Computed values

formula; space group; system; method; result; measured
monoclinic In2BiSbS2; Cm; -3% uniaxial strain along [010]; rVV10; lowest optical phonon frequency at Γ (imaginary shown as negative) 39.24 cm^-1; -
rhombohedral lanthanum iron zinc oxide La2FeZnO6; R-3; -; DFT-HSE06; largest local spin magnetic moment μ_spin 1.903 Bohr magnetons; -
hexagonal intermetallic LaHf3; P-6m2; -; HSEsol; "mean density of states in a window of roughly ±0.2 eV centred on EF 0.791 states/eV per atom; average electron speed at the Fermi level 3.295 10⁵ m/s"; -
monoclinic Si2SSe3; C2; -; r2SCAN+D3(BJ)-ATM; hole effective mass (harmonic mean over directions) 0.962 m0; -
orthorhombic zirconium copper boride Zr2CuB2; Cmmm; -; DFT-r2SCAN; "λ 0.457; electronic MFP λe (T = 300 K) 5.671 nm"; -
tetragonal intermetallic IrPt5; P4/mmm; -; MACE-MPA-0 (machine-learned potential); volume 15.5 Å³/atom; -
tetragonal La2Pd2PSbO2; P4mm; -; DFT-PBEsol; ΔHf -1.93 eV/atom; -
monoclinic MgH4O2I2; C2/m; -; DFT-r2SCAN; ΔHf -1.22 eV/atom; -
rhombohedral Ga2Al3N3P2; R3m; at 2.5 GPa; DFT-r2SCAN; volume 14.0 Å³/atom; -
monoclinic Ag2SnSeSTe; Cc; -; SevenNet-0+D3(BJ) (machine-learned potential); bulk modulus K 48 GPa; -
rhombohedral Te (tellurium); R-3; -; PET-OMAD-S (machine-learned potential); elastic-constant Debye temperature TD 140.2 K; Te (P3121): Debye temperature 153 K (low-temperature value)
orthorhombic intermetallic VWRhPt; Pmmm; -; MACE-MPA-0 (machine-learned potential); volume 14.7 Å³/atom; -